Relaxed structures from a DFT study of Sn on C's site next to interstitial H in C (Fd-3m)

They can include metastable forms and reference structures, such as a clean host or a free molecule. Learned potentials proposed many of the starting structures, and made any amorphous part.

A periodic cell (C255HSn, charge +1), relaxed in HSE06:
257
Lattice="-7.0913 7.0913 7.0913 7.0913 -7.0913 7.0913 7.0913 7.0913 -7.0913" pbc="T T T"
C 7.085 7.092 -7.084
C 6.203 6.21 -6.202
C 7.092 5.324 -5.318
C 6.21 4.443 -4.426
C 4.434 6.21 -4.433
C 6.201 7.977 -4.436
C 3.552 7.092 -3.552
C 7.082 7.093 -3.554
C 3.542 3.56 -3.535
C 7.103 3.568 -3.534
C 5.318 5.324 -3.544
C 5.317 8.861 -3.546
C 2.658 2.66 -2.655
C 9.761 2.664 -2.654
C 4.435 4.443 -2.651
C 7.983 4.443 -2.654
C 2.673 6.208 -2.672
C 6.202 6.208 -2.66
C 4.433 7.977 -2.66
C 2.655 9.74 -2.654
C 6.21 2.709 -2.607
C 3.543 1.775 -1.763
C 7.099 1.784 -1.752
C 10.641 1.771 -1.77
C 1.775 3.544 -1.774
C 8.866 3.547 -1.77
C 3.551 5.323 -1.774
C 7.086 5.322 -1.77
C 1.8 7.089 -1.798
C 5.317 7.092 -1.773
C 3.548 8.86 -1.77
C 1.771 10.635 -1.77
C 5.32 3.572 -1.745
C 2.655 0.885 -0.878
C 6.207 0.89 -0.878
C 9.76 0.886 -0.877
C 13.293 0.885 -0.885
C 0.891 2.649 -0.89
C 4.434 2.664 -0.878
C 7.982 2.664 -0.875
C 11.525 2.651 -0.89
C 2.67 4.428 -0.89
C 6.202 4.445 -0.872
C 9.75 4.428 -0.887
C 0.938 6.2 -0.935
C 4.434 6.208 -0.885
C 7.964 6.203 -0.89
C 2.667 7.976 -0.89
C 6.201 7.978 -0.887
C 4.432 9.741 -0.877
C 0.89 9.751 -0.887
C 2.655 11.519 -0.875
C 0.873 13.299 -0.872
C 0.071 7.065 -0.069
C 3.545 0.001 0.005
C 7.09 0.002 0.003
C 10.64 0.002 0.004
C 1.775 1.769 0.002
C 5.318 1.774 0.005
C 8.866 1.771 0.005
C 12.409 1.769 0
C 3.55 3.544 0.002
C 7.087 3.547 0.006
C 10.634 3.536 -0.002
C 1.793 5.31 -0.01
C 5.318 5.325 0.007
C 8.85 5.308 -0.003
C 3.55 7.092 0
C 7.083 7.09 0
C 1.782 8.867 -0.002
C 5.317 8.861 0.004
C 0.01 10.651 -0.003
C 2.66 -0.884 0.889
C 6.201 -0.882 0.887
C 9.75 -0.882 0.887
C 0.885 0.886 0.888
C 4.433 0.886 0.888
C 7.977 0.886 0.888
C 11.524 0.885 0.888
C 2.668 2.65 0.887
C 6.202 2.658 0.889
C 9.746 2.651 0.889
C 0.923 4.395 0.88
C 4.433 4.433 0.888
C 7.967 4.425 0.89
C 2.667 6.203 0.883
C 6.2 6.207 0.889
C 0.908 7.979 0.886
C 4.433 7.977 0.888
C -0.863 9.776 0.894
C 2.667 9.755 0.889
C 0.894 11.534 0.89
C 0.047 5.272 1.745
C 3.552 -1.766 1.773
C 7.082 -1.764 1.772
C 10.636 -1.765 1.775
C 1.772 0.001 1.772
C 5.317 0.001 1.772
C 8.863 0.001 1.772
C 12.408 0.002 1.772
C -0.001 1.77 1.772
C 3.549 1.769 1.771
C 7.085 1.766 1.773
C 10.636 1.769 1.773
C 1.791 3.528 1.769
C 5.317 3.546 1.772
C 8.838 3.519 1.775
C 3.548 5.319 1.772
C 7.085 5.318 1.773
C 1.785 7.093 1.772
C 5.317 7.093 1.772
C 0.071 8.934 1.799
C 3.55 8.865 1.773
C -1.77 10.651 1.776
C 1.8 10.663 1.775
C 2.673 -2.646 2.657
C 9.746 -2.646 2.662
C 0.885 -0.883 2.657
C 4.434 -0.884 2.655
C 7.977 -0.884 2.657
C 2.658 0.887 2.656
C 6.203 0.884 2.655
C 9.751 0.885 2.657
C 7.965 2.645 2.657
C 0.887 2.657 2.655
C 4.432 2.66 2.656
C 11.519 2.651 2.662
C -0.892 4.422 2.654
C 2.662 4.432 2.655
C 6.202 4.433 2.657
C 9.701 4.381 2.665
C 0.896 6.211 2.654
C 4.432 6.209 2.656
C 7.967 6.2 2.665
C 2.667 7.982 2.662
C 6.2 7.975 2.658
C -2.652 9.776 2.683
C 0.938 9.8 2.665
C -0.708 8.191 2.839
C 1.775 -1.769 3.541
C 5.318 -1.774 3.54
C 8.867 -1.767 3.543
C 3.545 -0.001 3.538
C 7.092 0 3.54
C 1.768 1.772 3.539
C 5.32 1.774 3.538
C 8.862 1.768 3.542
C -0.002 3.544 3.544
C 7.088 3.543 3.541
C 3.546 3.551 3.539
C 1.774 5.32 3.544
C 5.317 5.328 3.537
C 3.548 7.093 3.545
C 7.085 7.091 3.547
C 5.318 8.858 3.54
C 10.626 3.525 3.554
C -1.801 5.272 3.593
C 8.842 5.307 3.558
C -3.615 7.065 3.617
C 0.047 7.119 3.593
C -1.747 8.934 3.617
C 1.793 8.875 3.554
C 4.435 -2.667 4.422
C 7.983 -2.664 4.421
C 2.655 -0.889 4.419
C 6.21 -0.891 4.422
C 0.868 0.886 4.415
C 4.434 0.884 4.418
C 7.985 0.884 4.422
C -0.891 2.657 4.433
C 2.654 2.664 4.422
C 6.207 2.664 4.419
C 0.883 4.435 4.429
C 7.967 4.427 4.438
C 4.432 4.45 4.415
C -0.892 6.211 4.442
C 2.662 6.209 4.433
C 6.202 6.207 4.432
C 4.433 7.977 4.431
C -2.666 4.395 4.47
C -4.482 6.2 4.484
C -2.66 7.979 4.454
C 0.923 7.984 4.47
C 5.32 -3.572 5.293
C 3.542 -1.783 5.305
C 7.103 -1.784 5.297
C 1.736 -0.009 5.283
C 5.321 -0.003 5.305
C -0.007 1.772 5.314
C 3.546 1.772 5.286
C 7.101 1.777 5.305
C -1.777 3.528 5.337
C 1.771 3.548 5.317
C 5.327 3.582 5.283
C -3.557 5.31 5.339
C -0.002 5.32 5.321
C 3.546 5.326 5.314
C 7.088 5.324 5.322
C -5.344 7.089 5.346
C -1.775 7.093 5.331
C 1.791 7.096 5.337
C 5.317 7.092 5.318
C 2.598 0.85 6.144
C 4.468 2.721 6.144
C 6.21 -2.711 6.156
C 4.439 -0.909 6.18
C 6.228 0.879 6.18
C 0.876 2.664 6.201
C -0.891 4.432 6.208
C 2.654 4.443 6.201
C 6.207 4.445 6.201
C -2.663 6.203 6.214
C 0.887 6.209 6.208
C 4.432 6.209 6.205
C 5.344 -1.844 7.022
C 3.481 -0.051 7.027
C 5.369 1.838 7.027
C 7.099 -3.566 7.081
H 3.57 1.748 7.117
C 1.739 1.772 7.092
C -3.544 3.544 7.096
C -0.007 3.551 7.093
C 3.546 3.579 7.092
C -5.32 5.323 7.097
C -1.774 5.319 7.095
C 1.768 5.326 7.093
C 5.32 5.327 7.091
C 4.167 1.152 7.713
C 6.384 -1.065 7.765
C 6.207 -4.44 7.974
C 4.431 -2.681 7.977
C 2.634 -0.909 7.985
C 0.871 0.884 7.98
C -0.89 2.66 7.978
C 2.598 2.721 8.014
C -2.658 4.433 7.979
C 4.434 4.447 7.98
C 0.868 4.45 7.978
Sn 5.291 0.027 8.838
C 5.317 -3.558 8.863
C 3.476 -1.844 8.891
C 1.759 -0.003 8.868
C -0.008 1.774 8.866
C 3.481 1.838 8.915
C -1.774 3.546 8.864
C 1.736 3.582 8.874
C -2.657 2.658 9.748
C -0.889 4.433 9.748
C 2.634 0.879 9.774
C 0.873 2.664 9.753
C 4.219 -1.065 9.93
C 1.759 1.777 10.648
C -3.541 3.547 10.633
C -0.005 3.543 10.634
C 0.876 0.884 11.531
C -0.89 2.645 11.511
C -0.004 1.768 12.409

A periodic cell (C255HSn, net moment 1 μB), relaxed in HSE06:
257
Lattice="-7.0913 7.0913 7.0913 7.0913 -7.0913 7.0913 7.0913 7.0913 -7.0913" pbc="T T T"
C 6.205 6.215 -6.203
C 7.098 5.336 -5.317
C 6.215 4.462 -4.422
C 4.433 6.215 -4.432
C 6.2 7.978 -4.436
C 4.428 9.739 -4.429
C 7.081 7.095 -3.556
C 3.547 3.59 -3.514
C 7.1 3.568 -3.536
C 5.319 5.336 -3.538
C 3.55 7.095 -3.549
C 5.317 8.861 -3.544
C 2.662 2.668 -2.655
C 7.98 4.439 -2.656
C 2.67 6.213 -2.668
C 6.201 6.213 -2.658
C 4.432 7.978 -2.657
C 2.653 9.739 -2.652
C 6.208 2.704 -2.614
C 4.433 4.46 -2.638
C 3.545 1.777 -1.767
C 7.097 1.78 -1.756
C 1.775 3.546 -1.773
C 8.861 3.536 -1.775
C 3.55 5.332 -1.765
C 7.081 5.318 -1.771
C 1.794 7.092 -1.794
C 5.318 7.095 -1.769
C 3.546 8.86 -1.768
C 1.772 10.637 -1.77
C 5.318 3.571 -1.747
C 2.658 0.886 -0.881
C 6.204 0.889 -0.88
C 9.758 0.884 -0.878
C 0.893 2.648 -0.892
C 11.525 2.645 -0.894
C 4.432 2.663 -0.879
C 7.976 2.656 -0.878
C 2.668 4.432 -0.888
C 6.198 4.44 -0.873
C 9.742 4.407 -0.895
C 4.433 6.212 -0.88
C 7.957 6.193 -0.893
C 2.664 7.977 -0.887
C 4.433 9.74 -0.875
C 0.89 9.76 -0.883
C 2.657 11.523 -0.878
C -0.004 0.004 0.004
C 3.548 0.002 0.003
C 7.088 0.001 0.002
C 10.64 0.004 0.003
C 1.778 1.769 0.001
C 5.314 1.771 0.004
C 8.863 1.767 0.004
C 12.41 1.767 -0.003
C 3.549 3.544 0.003
C 7.076 3.535 0.006
C 10.632 3.526 -0.005
C 1.789 5.312 -0.008
C 5.317 5.324 0.008
C 8.82 5.271 -0.002
C 3.548 7.093 0.002
C 7.087 7.089 -0.001
C 1.778 8.868 -0.001
C 5.318 8.86 0.005
C 0.031 10.681 0.002
C 2.665 -0.879 0.887
C 6.199 -0.882 0.888
C 9.748 -0.879 0.887
C 0.888 0.887 0.887
C 4.432 0.885 0.888
C 7.973 0.884 0.889
C 11.523 0.885 0.887
C -0.883 2.648 0.882
C 2.671 2.648 0.888
C 9.743 2.645 0.889
C 6.195 2.652 0.889
C 0.927 4.389 0.883
C 4.432 4.433 0.889
C 7.949 4.403 0.889
C 2.665 6.203 0.885
C 6.202 6.206 0.889
C 0.9 7.981 0.888
C 4.434 7.976 0.887
C -0.833 9.834 0.893
C 2.666 9.755 0.887
C 0.907 11.551 0.888
C 0.049 5.263 1.744
C 3.553 -1.767 1.772
C 7.081 -1.762 1.772
C 10.635 -1.757 1.775
C 1.776 0.004 1.773
C 5.316 0 1.773
C 8.86 0.003 1.774
C 12.408 0.005 1.772
C 0.001 1.769 1.772
C 3.551 1.768 1.773
C 7.08 1.763 1.775
C 10.634 1.767 1.774
C 1.794 3.524 1.77
C 5.315 3.545 1.774
C 8.832 3.51 1.777
C 3.547 5.318 1.773
C 7.085 5.315 1.772
C 1.78 7.092 1.772
C 5.319 7.092 1.77
C 0.059 8.93 1.797
C 3.549 8.862 1.769
C -1.757 10.686 1.789
C 1.798 10.662 1.773
C 4.434 9.743 2.65
C 2.673 -2.651 2.653
C 9.745 -2.637 2.664
C 0.888 -0.879 2.656
C 4.434 -0.885 2.657
C 7.973 -0.881 2.66
C 2.66 0.887 2.658
C 6.198 0.883 2.66
C 9.748 0.885 2.66
C 7.96 2.641 2.66
C 0.89 2.655 2.657
C 4.431 2.659 2.66
C -0.891 4.417 2.655
C 2.662 4.429 2.658
C 6.201 4.434 2.659
C 9.699 4.373 2.664
C 0.894 6.207 2.654
C 4.433 6.209 2.654
C 7.976 6.203 2.658
C 2.665 7.98 2.659
C 6.205 7.975 2.653
C -2.653 9.834 2.713
C 0.931 9.795 2.662
C -0.72 8.159 2.826
C 1.774 -1.773 3.536
C 5.317 -1.776 3.54
C 8.864 -1.763 3.544
C 3.544 -0.003 3.541
C 7.087 0.001 3.547
C 1.77 1.771 3.543
C 5.316 1.773 3.546
C 8.857 1.767 3.547
C -0.001 3.541 3.545
C 3.547 3.549 3.544
C 7.084 3.543 3.544
C 1.774 5.319 3.544
C 5.317 5.33 3.536
C 3.547 7.093 3.543
C 5.321 8.855 3.534
C 3.551 10.626 3.531
C 10.625 3.521 3.556
C -1.802 5.263 3.595
C 8.845 5.308 3.554
C 0.044 7.119 3.59
C -1.749 8.93 3.605
C 1.79 8.871 3.551
C 4.434 -2.688 4.404
C 7.982 -2.662 4.422
C 2.652 -0.898 4.412
C 6.204 -0.888 4.431
C 0.865 0.884 4.411
C 4.43 0.885 4.43
C 7.977 0.887 4.43
C -0.889 2.655 4.436
C 2.658 2.659 4.432
C 6.2 2.667 4.427
C 0.884 4.434 4.43
C 7.967 4.43 4.436
C 4.433 4.454 4.415
C -0.892 6.207 4.44
C 2.661 6.21 4.431
C 6.205 6.21 4.427
C -2.658 7.981 4.447
C 4.434 7.975 4.427
C 2.667 9.747 4.431
C -2.663 4.389 4.473
C 0.922 7.979 4.468
C 5.322 -3.581 5.287
C 3.544 -1.821 5.275
C 7.099 -1.784 5.299
C 1.728 -0.013 5.274
C 5.308 0.001 5.322
C -0.003 1.771 5.316
C 3.549 1.768 5.313
C 7.091 1.781 5.317
C -1.776 3.524 5.34
C 1.772 3.549 5.319
C 5.318 3.587 5.287
C -3.554 5.312 5.335
C -0.002 5.319 5.32
C 3.545 5.33 5.312
C 7.089 5.329 5.319
C -5.34 7.092 5.34
C -1.774 7.092 5.326
C 1.789 7.096 5.336
C 5.319 7.094 5.315
C 3.549 8.858 5.317
C 2.601 0.837 6.147
C 6.209 -2.719 6.154
C 4.425 -0.952 6.157
C 8.02 -0.886 6.161
C -0.888 0.887 6.207
C 6.204 0.903 6.208
C 0.886 2.659 6.204
C 4.447 2.734 6.161
C -0.888 4.429 6.208
C 2.654 4.451 6.2
C 6.209 4.455 6.2
C -6.214 6.213 6.216
C -2.661 6.203 6.211
C 0.885 6.21 6.207
C 4.433 6.213 6.202
C 3.339 -0.271 6.885
C 5.344 -1.859 7.02
C 7.147 -0.021 7.033
C 7.101 -3.571 7.08
C 1.767 1.768 7.095
C 5.375 1.952 7.056
C -3.543 3.544 7.095
C -0.002 3.549 7.093
C 3.538 3.586 7.084
C -5.311 5.332 7.096
C -1.773 5.318 7.093
C 1.766 5.33 7.091
C 5.32 5.334 7.09
H 3.707 1.012 7.254
C 6.39 -1.085 7.771
C 4.377 1.394 7.923
C 4.429 -2.692 7.975
C 2.611 -0.952 7.971
C 0.884 0.885 7.976
C -0.886 2.659 7.977
C 2.615 2.734 7.993
C -2.657 4.433 7.978
C 0.869 4.454 7.979
C 4.434 4.458 7.98
Sn 5.249 -0.001 8.795
C 5.317 -3.563 8.863
C 3.474 -1.859 8.89
C 1.776 0.001 8.854
C 0 1.773 8.862
C 3.51 1.952 8.921
C -1.772 3.545 8.861
C 1.741 3.587 8.864
C 2.662 0.903 9.75
C 0.881 2.667 9.746
C -0.887 4.434 9.747
C 4.225 -1.085 9.936
C 0.001 0.001 10.633
C 1.771 1.781 10.637
C -0.002 3.543 10.63
C 3.487 -0.021 10.694
C 0.884 0.887 11.523
C -0.886 2.641 11.506
C 2.615 -0.886 11.566
C 0.001 1.767 12.403
C -0.886 0.885 13.294

A periodic cell (C255HSn, charge -1), relaxed in HSE06:
257
Lattice="-7.0913 7.0913 7.0913 7.0913 -7.0913 7.0913 7.0913 7.0913 -7.0913" pbc="T T T"
C 6.207 6.218 -6.203
C 7.102 5.341 -5.316
C 5.318 7.098 -5.318
C 6.217 4.469 -4.419
C 4.434 6.218 -4.43
C 6.202 7.978 -4.434
C 4.428 9.739 -4.428
C 3.548 3.602 -3.505
C 7.1 3.569 -3.536
C 5.321 5.341 -3.535
C 3.55 7.097 -3.547
C 5.318 8.861 -3.543
C 2.663 2.671 -2.655
C 7.981 4.438 -2.655
C 2.668 6.215 -2.665
C 6.203 6.214 -2.655
C 4.433 7.979 -2.656
C 2.654 9.739 -2.652
C 6.206 2.702 -2.618
C 4.433 4.467 -2.633
C 3.545 1.777 -1.769
C 7.095 1.778 -1.758
C 1.775 3.546 -1.773
C 8.861 3.533 -1.775
C 3.55 5.337 -1.762
C 7.084 5.319 -1.769
C 1.791 7.093 -1.792
C 5.32 7.097 -1.767
C 3.546 8.86 -1.767
C 1.772 10.638 -1.771
C 5.318 3.572 -1.747
C 2.659 0.887 -0.883
C 6.202 0.888 -0.882
C 9.757 0.884 -0.879
C 0.893 2.648 -0.892
C 11.524 2.644 -0.895
C 4.431 2.664 -0.88
C 7.973 2.653 -0.88
C 2.666 4.433 -0.886
C 6.198 4.439 -0.872
C 9.74 4.402 -0.896
C 4.433 6.214 -0.878
C 7.962 6.19 -0.888
C 2.663 7.978 -0.887
C 4.434 9.74 -0.875
C 0.891 9.762 -0.883
C -0.002 0.006 0.004
C 3.548 0.003 0.002
C 7.086 0.002 0.001
C 10.639 0.005 0.003
C 1.779 1.769 0.001
C 5.312 1.769 0.004
C 8.861 1.766 0.003
C 12.411 1.767 -0.003
C 3.548 3.545 0.003
C 7.07 3.528 0.006
C 10.63 3.523 -0.006
C 1.786 5.313 -0.007
C 5.317 5.324 0.008
C 8.813 5.259 0.005
C 3.548 7.094 0.003
C 7.09 7.087 -0.001
C 1.777 8.869 -0.001
C 5.32 8.86 0.005
C 0.041 10.693 0.003
C 2.668 -0.877 0.887
C 6.198 -0.881 0.888
C 9.747 -0.877 0.888
C 0.89 0.888 0.888
C 4.431 0.885 0.889
C 7.971 0.884 0.888
C 11.524 0.886 0.887
C -0.883 2.648 0.883
C 2.67 2.649 0.889
C 6.191 2.648 0.889
C 9.742 2.644 0.888
C 0.923 4.391 0.884
C 4.431 4.433 0.889
C 7.941 4.392 0.886
C 2.663 6.204 0.885
C 6.203 6.205 0.888
C 0.897 7.982 0.887
C 4.434 7.976 0.886
C 2.665 9.755 0.886
C -0.821 9.852 0.89
C 0.913 11.558 0.888
C 0.042 5.267 1.743
C 3.553 -1.767 1.772
C 7.08 -1.76 1.771
C 10.635 -1.754 1.776
C 1.778 0.006 1.774
C 5.314 0 1.774
C 8.859 0.003 1.775
C 0.002 1.77 1.773
C 3.55 1.769 1.775
C 7.077 1.762 1.776
C 10.633 1.767 1.774
C 1.792 3.525 1.77
C 5.314 3.543 1.775
C 8.829 3.507 1.776
C 3.546 5.318 1.773
C 7.084 5.311 1.771
C 1.777 7.093 1.771
C 5.319 7.091 1.769
C 0.053 8.928 1.795
C 3.549 8.861 1.766
C -1.753 10.697 1.793
C 1.798 10.663 1.773
C 4.434 9.739 2.646
C 2.673 -2.652 2.652
C 9.745 -2.631 2.667
C 0.89 -0.877 2.658
C 4.433 -0.886 2.658
C 7.971 -0.879 2.661
C 2.662 0.887 2.661
C 6.197 0.883 2.662
C 9.747 0.886 2.661
C 7.959 2.64 2.661
C 0.891 2.655 2.66
C 4.43 2.658 2.662
C -0.893 4.418 2.653
C 2.662 4.429 2.659
C 6.2 4.433 2.658
C 9.699 4.37 2.663
C 0.89 6.208 2.652
C 4.433 6.21 2.653
C 7.977 6.201 2.655
C 2.663 7.979 2.657
C 0.928 9.793 2.661
C -2.656 9.852 2.725
C -0.731 8.145 2.815
C 1.776 -1.772 3.539
C 5.316 -1.781 3.539
C 8.863 -1.76 3.545
C -0.007 0.006 3.539
C 3.545 -0.004 3.545
C 7.084 0 3.548
C 1.773 1.77 3.548
C 5.315 1.772 3.549
C 8.855 1.766 3.548
C -0.001 3.542 3.545
C 3.546 3.548 3.547
C 7.084 3.543 3.545
C 1.772 5.32 3.543
C 5.316 5.331 3.534
C 3.547 7.093 3.541
C 1.787 8.87 3.549
C 5.321 8.853 3.532
C 3.552 10.619 3.525
C 10.624 3.52 3.556
C -1.803 5.267 3.588
C 8.845 5.307 3.551
C 0.038 7.119 3.584
C -1.751 8.928 3.599
C 4.432 -2.699 4.395
C 7.981 -2.661 4.423
C 2.657 -0.901 4.416
C 6.2 -0.89 4.432
C 0.871 0.881 4.417
C 4.431 0.883 4.436
C 7.975 0.887 4.432
C -0.886 2.655 4.437
C 2.662 2.656 4.44
C 6.199 2.669 4.428
C 0.885 4.433 4.431
C 7.968 4.43 4.436
C 4.433 4.458 4.413
C -0.894 6.208 4.436
C 2.66 6.211 4.43
C 6.206 6.212 4.426
C -2.659 7.982 4.443
C 4.434 7.975 4.426
C 2.666 9.744 4.428
C -2.662 4.391 4.469
C 0.918 7.978 4.464
C 5.322 -3.584 5.284
C 3.551 -1.832 5.268
C 7.097 -1.785 5.3
C 1.743 -0.01 5.289
C 5.302 -0.007 5.326
C 0.002 1.77 5.319
C 3.556 1.766 5.328
C 7.087 1.781 5.32
C -1.776 3.525 5.338
C 1.775 3.548 5.321
C 5.318 3.594 5.285
C -3.553 5.313 5.332
C -0.003 5.32 5.318
C 3.545 5.333 5.311
C 7.091 5.332 5.318
C -5.338 7.093 5.337
C -1.775 7.093 5.323
C 1.787 7.096 5.333
C 5.32 7.095 5.314
C 3.548 8.857 5.316
C 6.208 -2.721 6.154
C 4.405 -0.969 6.152
C 8.015 -0.885 6.163
C 2.63 0.819 6.176
C -0.885 0.887 6.208
C 6.197 0.904 6.211
C 0.894 2.656 6.208
C 4.449 2.743 6.158
C -4.432 4.433 6.212
C -0.887 4.429 6.208
C 2.654 4.455 6.2
C 6.213 4.46 6.199
C -6.211 6.215 6.214
C -2.661 6.204 6.209
C 0.884 6.211 6.206
C 4.433 6.215 6.202
C 3.353 -0.293 6.899
C 5.343 -1.862 7.014
C 7.141 -0.02 7.035
C 7.101 -3.571 7.079
C 1.782 1.766 7.102
C 5.379 1.988 7.059
C -3.543 3.545 7.094
C 0.001 3.548 7.092
C 3.538 3.593 7.084
C -5.307 5.337 7.096
C -1.773 5.318 7.092
C 1.765 5.333 7.091
C 5.322 5.338 7.09
H 3.813 0.89 7.359
C 6.381 -1.082 7.774
C 4.427 -2.694 7.973
C 2.606 -0.969 7.951
C 0.89 0.883 7.977
C 4.409 1.497 7.955
C -0.884 2.658 7.976
C 2.612 2.743 7.995
C -2.657 4.433 7.977
C 0.867 4.458 7.979
C 4.435 4.464 7.981
Sn 5.199 0.017 8.745
C 1.78 -0.007 8.848
C 5.316 -3.563 8.862
C 3.469 -1.862 8.889
C 0.003 1.772 8.861
C 3.513 1.987 8.925
C -1.771 3.543 8.86
C 1.739 3.594 8.864
C -0.884 0.883 9.743
C 2.665 0.904 9.742
C 0.882 2.669 9.745
C -0.888 4.433 9.746
C 4.228 -1.082 9.927
C 0.002 0 10.63
C 1.774 1.781 10.633
C -0.001 3.543 10.63
C 3.489 -0.02 10.687
C 0.886 0.887 11.521
C -0.885 2.64 11.505
C 2.617 -0.885 11.561
C 0.002 1.766 12.401
C -0.885 0.886 13.293
